First-principles data

wurtzite AlN, pair made of a Be-for-Al substitution and a Ge-for-Al substitution, net charge -1, electron spin 1/2, roughly Cs local symmetry by r2SCAN on HSE06 geometries (remark: this charge is never the stable one) -> net spin on all the Al atoms 0.17 electrons, net spin on all the Be atoms 0.01 electrons, net spin on all the Ge atoms 0.26 electrons, net spin on all the N atoms 0.55 electrons
α-Al2O3 (R-3c), interstitial Rh, charge +2, spin 1/2, about Ci symmetry by DD-PBE0 on HSE06 geometries -> net spin on all the Al atoms -0.01 electrons, net spin on all the O atoms 0.28 electrons, net spin on all the Rh atoms 0.72 electrons